Compound & Symmetry & System & Theory & Remark & Electron affinity [eV] & experiment \\
\hline
ordered In0.75Ga0.25Se & - & 2D slab & r²SCAN & doubtful & 4.1 & - \\
Al1 Ga1 P1 Sb1 & R3m & (11-20)-oriented surface, 4.1 Å thin film & LDA & - & 3.9 & - \\
cubic K2SiF6 & Fm-3m & (110) surface, 8.6 Å film & r²SCAN+D4 & - & 0.9 & - \\
Hf1 S4 Sn1 & C2/m & 2D slab, 2L & LDA & - & 6.5 & - \\
As3 Ga2 In1 & Imm2 & (100)-oriented surface, 8.1 Å thin film & RPBE & - & 3.8 & - \\
Cd1 Pb1 Te2 & R3m & 2D slab, 1 layer thick & PBE+D3(BJ) & doubtful & 4.3 & - \\
In2Te5 (diindium pentatelluride) & - & 2D slab & PBEsol & - & 3.9 & - \\
CdSnO3 (cadmium metastannate) & C2/m & (100)-oriented surface, 11.6 Å thin film & r²SCAN & - & 6.0 & - \\
MgTe (magnesium telluride) & - & thin film exposing the (001) face, with a thickness of about 12 Å & r²SCAN+SOC & - & 4.0 & - \\
AuBr (aurous bromide) & P4_2/ncm & 2D slab, 3L & LDA & - & 4.1 & - \\
Al1 B1 N2 & P3m1 & (11-20)-oriented surface, 10.0 Å thin film & PBEsol+D3(BJ) & - & 2.5 & - \\
Al1 Ga2 P3 & I-4m2 & (100)-oriented surface, 7.7 Å thin film & PBEsol+D3(BJ) & - & 4.3 & - \\
B1 magnesium monoxide & - & (001)-oriented surface, 4.2 Å thin film & r²SCAN & - & 1.5 & MgO (rocksalt, Fm-3m): electron affinity = 0.85 eV (300 K) \\
LaTaO4 (lanthanum orthotantalate) & C2/m & (110)-oriented surface, 7.7 Å thin film & revPBE & - & 1.7 & - \\
beta-mercury(II) sulfide & F-43m & (110)-oriented surface, 10.4 Å thin film & r²SCAN & - & 4.9 & - \\
Ga3AlS6 & Cm & (010) surface, 7.3 Å film & PBE & doubtful: the cells may differ in a second way, such as a distortion that only some of them made, so their differences needn't come from the stated change & 4.1 & - \\